Calculated properties

formula	symmetry	method	result
Ag2ZnMnO4	#10	r²SCAN+U	average manganese spin moment with its induced spin polarisation included 3 μ_B
CrGeSe3	#148	r²SCAN+rVV10	average chromium spin moment with its induced spin polarisation included 3 μ_B
FeNbO4	#12	r2SCAN meta-GGA	average iron spin moment with its induced spin polarisation included 4.84 μ_B
FeRh4Al5	#123	r2SCAN meta-GGA	average iron spin moment with its induced spin polarisation included 0.30 μ_B
Mg14NiFeO16	#47	r2SCAN meta-GGA	average nickel spin moment with its induced spin polarisation included 1.87 μ_B; average iron spin moment with its induced spin polarisation included 3.88 μ_B
LaPdF6	#2	r2SCAN meta-GGA	average palladium spin moment with its induced spin polarisation included 1 μ_B
Mn(SeO4)2	C2/m	r²SCAN+rVV10	average manganese spin moment with its induced spin polarisation included 3 μ_B
BaRhRuO6	#149	r2SCAN meta-GGA	average rhodium spin moment with its induced spin polarisation included 0.86 μ_B; average ruthenium spin moment with its induced spin polarisation included 1.85 μ_B
LiPdCrO4	#74	r²SCAN+U	average chromium spin moment with its induced spin polarisation included 3 μ_B
TiVMn2	#123	r2SCAN meta-GGA	average vanadium spin moment with its induced spin polarisation included 1.82 μ_B; average manganese spin moment with its induced spin polarisation included 1.44 μ_B
Ba2YMoO6	#14	r²SCAN+U	average molybdenum spin moment with its induced spin polarisation included 1 μ_B
Co5MnO12	#12	r²SCAN+U+rVV10	average manganese spin moment with its induced spin polarisation included 3 μ_B
Cs2RuF6	I4/mmm	r2SCAN meta-GGA	average ruthenium spin moment with its induced spin polarisation included 2 μ_B
BaCrAsO6	#149	r²SCAN+U	average chromium spin moment with its induced spin polarisation included 1 μ_B
YTi2In4	#139	r2SCAN meta-GGA	average titanium spin moment with its induced spin polarisation included 1.07 μ_B
AcCoSbO6	#5	r²SCAN+U	average cobalt spin moment with its induced spin polarisation included 1 μ_B